First-principles data

compound & case & theory & remark & C_Q (e²qQ/h) of ²H [MHz] & EFG asymmetry parameter η \\
\hline
low-density a-InGaZnO$_{4}$ model with ρ = 5.53 g·cm⁻³ & H atom (neighbours Zn at 1.71 Å (which has 4 O), In at 1.89 Å (5 O); nearest O at 2.46 and 2.55 Å) at interstitial H (charge -1; as H on metal; nearest metals Zn at 1.7 Å, In at 1.9 Å, Zn at 2.9 Å, In at 2.9 Å and In at 3.4 Å) & r²SCAN & such values missed their lab check, which had only other elements; a learned potential made the glass; usually not the lowest form at this charge & 0.044 & 0.72 \\